At the optB88-vdW//r²SCAN+rVV10 level, the reaction Ru(EtCp)2 → C14H17Ru* + H* (by C-H scission; Ru(EtCp)2 = bis(ethylcyclopentadienyl)ruthenium) at a full inhibitor layer of butyl(dimethylamino)dimethylsilane (bound by SiMe2(nBu)(NMe2) → SiC8H20N* + ½ H2; 1.9 per nm²), less one molecule per cell, on pristine Ru(0001) (slab cell with a surface area of 1.57 nm²) (remark: not checked against measurements; an unconfirmed saddle; the inhibitors move aside, over an unknown barrier) shows a transition-state energy (relative to the separated reactants) of -0.09 eV, an activation barrier (from the adsorbed state) of 0.92 eV and a shift of the transition-state energy by the inhibitor (inhibited less uninhibited surface, each at its best site) of 1.58 eV.
According to rev-vdW-DF2//r²SCAN+rVV10, the reaction Co(CO)3(NO) → Co(CO)3* + NO* at a full inhibitor layer of aniline (bound by aniline → C6H6N* + ½ H2; 5.4 per nm²), less one molecule per cell, on bare Cu(111) (1.48 nm² cell) (remark: not checked against measurements; from a constrained structure, not a true saddle; the top may be a constrained point on the way into the layer) has a transition-state energy (relative to the separated reactants) of 1.03 eV and a shift of the transition-state energy by the inhibitor (inhibited less uninhibited surface, each at its best site) of 1.22 eV.
At the optB88-vdW//r²SCAN+rVV10 level, the reaction [C8H18O3P]H* + HfCl4 → [C8H18O3P]HfCl3* + HCl at a full inhibitor layer of octylphosphonic acid (bound by OctPO3H2 → PC8H18O3* + ½ H2; 5.4 per nm²) on pristine W(110) (slab cell with a surface area of 1.48 nm²) (remark: not checked against measurements; from a constrained structure, not a true saddle) shows a transition-state energy (relative to the separated reactants) of 3.93 eV and an activation barrier (from the adsorbed state) of 4.58 eV.
According to rev-vdW-DF2//r²SCAN+rVV10, the reaction HfCl4 → HfCl3* + Cl* at a full inhibitor layer of acetylacetone (enol) (bound by Hacac → C5H7O2* + ½ H2; 3.4 per nm²) on bare TiN(100) surface (slab cell with a surface area of 1.78 nm²) (remark: not checked against measurements; from a constrained structure, not a true saddle; the top may be a constrained point on the way into the layer) has a transition-state energy (relative to the separated reactants) of 0.63 eV and a shift of the transition-state energy by the inhibitor (inhibited less uninhibited surface, each at its best site) of 2.29 eV.
According to optB88-vdW//r²SCAN+rVV10, the reaction RuCp2 → Ru(C5H5)* + C5H5* (RuCp2 = bis(cyclopentadienyl)ruthenium) on hydroxylated monoclinic HfO2(-111), with 2.3 terminal OH and 2.3 bridging OH per nm² (1.31 nm² cell) (remark: r2SCAN+rVV10 missed its lab check on barriers) has a transition-state energy (relative to the separated reactants) of 1.11 eV.
According to HSE06-D3(BJ)//r²SCAN+rVV10, the reaction O-H* + HfCl4 → O-HfCl3* + HCl at a full inhibitor layer of (dimethylamino)dimethyl(octyl)silane (bound by SiMe2(nOct)(NMe2) + H* → SiC10H23* + C2H7N; 2.8 per nm²), less one molecule per cell, on amorphous SiO2 with 4.1 OH per nm² (1.45 nm² cell) (remark: not checked against measurements; an unconfirmed saddle; one patch of a glass that a learned potential made; the reference layer relaxed to a lower form; the slab has a lower form) has a transition-state energy (relative to the separated reactants) of -0.15 eV, an activation barrier (from the adsorbed state) of 0.92 eV and a shift of the transition-state energy by the inhibitor (inhibited less uninhibited surface, each at its best site) of 0.58 eV.